The reaction B-N + H2O → B-OH + H-N of one molecule with one B-N bond in amorphous SiBCN with 8% H (modelled as Si28B24N54C8H10) (at one 1.43 Å bond picked as typical, with the attacked B bonded to 3 N, and the leaving N to 3 B at angles of 111° and 123° to the bond, at the transition state) was studied in r2SCAN+rVV10 (remark: the glass is a bond-switching model; the attacked bond doesn't fully break), where its Bader effective charge of the B being attacked equals 2.31 e, its Bader charge q(N) of the leaving atom equals -2.15 e, its Bader effective charge of the O atom originating from the molecule equals -1.32 e and its Bader charge on the transferred H atom equals 0.56 e.
Within r2SCAN+rVV10, the reaction B-O + HF → B-F + H-O of one molecule with one B-O bond in B/P co-doped amorphous silica (3 B and 2 P per 14 Si, Si28B6P4O75 supercell) (at one 1.37 Å bond picked for a low transition state, with the attacked B bonded to 3 O, and the leaving O to 1 B and 1 Si at an angle of 127° to the bond, before the molecule comes) (remark: the glass is a bond-switching model) is found to have a Bader effective charge of the B being attacked of 2.43 e and a Bader charge q(O) of the leaving atom of -1.62 e.